Within MACE-MPA-0 (machine-learned potential), As on the Se site (As_{Se}) (next to 2 Ti and 1 Zr) in a sheet of HfZrTi2Se8 (1 of 32 replaced) is found to have a substitutional energy of 1.64 eV.
Within HSE06 hybrid DFT, In substituting for Sc in Sc4ZrN4 (I4/m) (1 in 16) is found to have a substitutional energy of 4.71 eV.
Within HSE06 hybrid DFT, Ir on the Rh site (Ir_{Rh}) (5-fold site) in HfRh6Si4 (P-6m2, #187) (1 of 18 replaced) is found to have a substitutional energy of 0.34 eV.
Zn on the Au site (Zn_{Au}) in L12 AuCu3 (1 of 8 replaced) was studied in DFT-LDA (remark: doubtful: it includes the strain energy of another functional's geometry), where its substitutional energy equals -0.08 eV.
Sn on the Ga site (Sn_{Ga}) in a sheet of In3GaSe3S (1 of 4 replaced) was studied in DFT (PBEsol) (remark: doubtful), where its substitutional energy equals 1.15 eV.
Te on the Se site (Te_{Se}) (next to 1 Se) in LaSe2 (P2_1/c, #14) (1 of 16 replaced) was studied in TM (remark: doubtful: it includes the strain energy of another functional's geometry), where its substitutional energy equals 0.54 eV.
Within r2SCAN+rVV10, V substituting for Sb in Sb2Se2Te (R-3m) (1 in 14) (remark: doubtful) is found to have a substitutional energy of -1.26 eV.
Au on the Pt site (Au_{Pt}) (next to 1 Al, 7 Pt and 4 Zn) in Pt5Zn2Al (Pbam, #55) (1 of 20 replaced) was studied in DFT (PBEsol), where its substitutional energy equals 0.30 eV.
Cl substituting for Se (site 1 of 3) in La8Ge3Se5 (R-3m) (1 in 10) was studied in HSE06 hybrid DFT, where its substitutional energy equals 0.78 eV.
Sn on the Al site (Sn_{Al}) in YPt2Al3 (P-3m1, #164) (1 of 27 replaced) was studied in r2SCAN+SOC, where its substitutional energy equals 1.15 eV.
Cl on the Te site (Cl_{Te}) (site 1 of 5) in Ga7Te10 (R32, #155) (1 of 20 replaced) was studied in PET-MAD-S 1.6 (machine-learned potential), where its substitutional energy equals -0.81 eV.
Within AM05, Lu substituting for Mn in MnFe2Si (Fm-3m) (1 in 8) (remark: doubtful: it includes the strain energy of another functional's geometry) is found to have a substitutional energy of 0.61 eV.
Within DFT (PBEsol), Co on the Cu site (Co_{Cu}) in Y4RuCu2Zn (R-3m, #166) (1 of 8 replaced) is found to have a substitutional energy of 0.35 eV.
Cd substituting for Hf in HfSiO4 (I41/amd) (1 in 6) was studied in TM, where its substitutional energy equals 11.93 eV.
Within r2SCAN meta-GGA, Au substituting for Zn in MgHg2ZnTe4 (P3m1) (1 in 4) is found to have a substitutional energy of 1.37 eV.
Zr substituting for Sn in RaB2SnO6 (R-3) (1 in 7) was studied in r2SCAN meta-GGA (remark: doubtful: the cell isn't fully relaxed), where its substitutional energy equals -5.75 eV.
As on the C site (As_{C}) in Y2CBr2 (R-3m, #166) (1 of 7 replaced) was studied in HSE06+D3(BJ) (remark: doubtful: it includes the strain energy of another functional's geometry), where its substitutional energy equals -1.78 eV.
Within vdW-DF-cx, Al on the Ti site (Al_{Ti}) in TiS2 (I4_1/amd, #141) (1 of 8 replaced) (remark: doubtful: it includes the strain energy of another functional's geometry) is found to have a substitutional energy of 2.02 eV.
Within rVV10, I substituting for Se (site 2 of 4) in Ta2WSe4Te2 (P3m1) (1 in 16) is found to have a substitutional energy of -0.16 eV.
Within SevenNet-l3i5 (machine-learned potential), Cd on the In site (Cd_{In}) in InSb (1 of 16 replaced) is found to have a substitutional energy of -0.02 eV.
Na on the Ca site (Na_{Ca}) (20-fold site) in Ca3Pd2Au7 (C2/m, #12) (1 of 9 replaced) was studied in PET-OMAD-S (machine-learned potential), where its substitutional energy equals 1.61 eV.
P on the Sb site (P_{Sb}) (next to 2 Y and 4 Zr) in Y2ZrSb3 (I4/mmm, #139) (1 of 15 replaced) was studied in DFT (PBEsol), where its substitutional energy equals -1.26 eV.
Within r2SCAN+SOC, Pb on the Ga site (Pb_{Ga}) in RhCoZnGa (F-43m, #216) (1 of 8 replaced) is found to have a substitutional energy of 2.21 eV.
Within r2SCAN meta-GGA, Sb on the Ca site (Sb_{Ca}) in CaCu3O4 (Cmmm, #65) (1 of 4 replaced) is found to have a substitutional energy of 5.35 eV.